Simulation summary

crystal  space group  theory  remark  result
Ca2Pd5Bi  I4mm  r²SCAN  -  R at λ = 450 nm 49 %; R at λ = 550 nm 53 %; R at λ = 633 nm 51 %; R at λ = 650 nm 52 %
Fe2Ni  Cmcm  r²SCAN  -  absorption cross section per unit volume of a small sphere in water from 400 to 700 nm 15 μm²/μm³; absorption cross section per unit volume of a small sphere in water from 700 to 1350 nm 5.0 μm²/μm³
C8H7BrO  Cc  r²SCAN+rVV10  -  bulk modulus B 12 GPa
MgMn2S4  P2/m  r²SCAN  -  manganese 3d occupation number per atom 5.3; normalized first moment of the occupied Mn 3d projected density of states about the VBM -2.90 eV; sulfur 3p occupation number per atom 4.9; normalized first moment of the occupied S 3p projected density of states about the VBM -2.59 eV
Mn2AsTe2  R-3m  r²SCAN+rVV10  -  width of the hyperbolic frequency range 0.00 eV; ⟨ε2^inter⟩ (800–2500 nm) 31
Ti2Ga2Al  Cmc2_1  r²SCAN  -  dNN(Ti–Ga) 2.56 Å; dNN(Ga–Al) 2.61 Å
vanadium tetrafluoride  C2/c  HSE  -  calculated direct band gap 3.15 eV
Sr2MgMoO6  Fm-3m  r²SCAN  -  CBM effective mass 1.20 m_0
TaMnRuGa  F-43m  r²SCAN  -  density of states at the Fermi level with spin-orbit coupling 0.49 per eV per atom
gadolinium pyrosilicate  P-1  r²SCAN  -  NV (300 K) 3.6e+20 cm⁻³; energy separation to the next valence band of the same spin 0.05 eV; energy separation between the spin-up and spin-down valence-band maxima 0.05 eV
Cu3CrS4  P-43m  r²SCAN  metallic, and in good metals electrons carry most of the heat  B/G 1.99; vl 4.38 km s⁻¹; shear wave velocity 2.40 km s⁻¹; Debye-averaged speed of sound 2.68 km s⁻¹; Debye temp. 297 K; glass limit of κ_lat 0.71 W/mK
Y2CoRu  Fm-3m  r²SCAN  -  heat of formation -0.20 eV/atom